Q: What does transition-state theory on HSE06-D3(BJ)//r2SCAN+rVV10 with a ωB97M-V cluster correction give for the etch step (*O)SiF3 + COF2(g) → *OCOF + SiF4(g) (COF2 breaking the last Si-O back bond; once the site has reacted with 2 HF) on hydroxylated α-cristobalite SiO2(101) (4.9 OH/nm², single silanols) (in-plane cell area of 1.63 nm²) (remark: r2SCAN+rVV10 missed its lab check on barriers)?
A: The log₁₀[r(1 Torr, 25 °C)/s⁻¹] for reaction from the gas phase (r per free site) is -38.3, the log₁₀[r(1 Torr, 250 °C)/s⁻¹] for reaction from the gas phase (r per free site) is -22.5, the log₁₀[r(1 Torr, 600 °C)/s⁻¹] for reaction from the gas phase (r per free site) is -13.9, the log10 of the rate constant in s⁻¹ for reaction from the adsorbed state at 25 °C is -32.0, the log10 of the rate constant in s⁻¹ for reaction from the adsorbed state at 250 °C is -14.5 and the log10 of the rate constant in s⁻¹ for reaction from the adsorbed state at 600 °C is -5.1.

Q: What does transition-state theory on HSE06-D3(BJ)//r2SCAN+rVV10 give for the etch step (*Si)3Si(OH) + HCl(g) → (*Si)3SiCl + H2O(g) (HCl replacing OH) on (111)-oriented Si with 100% of its top-layer atoms carrying one OH apiece (in-plane cell area of 1.15 nm²) (remark: r2SCAN+rVV10 missed its lab check on barriers; a higher saddle may lie on the way; a lower path may exist; the saddle covers only a later part of the step)?
A: The log₁₀[r(1 Torr, 25 °C)/s⁻¹] for reaction from the gas phase (r per free site) is -1.6, the log₁₀[r(1 Torr, 250 °C)/s⁻¹] for reaction from the gas phase (r per free site) is -0.1, the log₁₀[r(1 Torr, 600 °C)/s⁻¹] for reaction from the gas phase (r per free site) is 0.7, the log10 of the barrier-crossing rate constant in s⁻¹ from the path's initial state at 25 °C is 1.0, the log10 of the barrier-crossing rate constant in s⁻¹ from the path's initial state at 250 °C is 6.1 and the log10 of the barrier-crossing rate constant in s⁻¹ from the path's initial state at 600 °C is 8.8.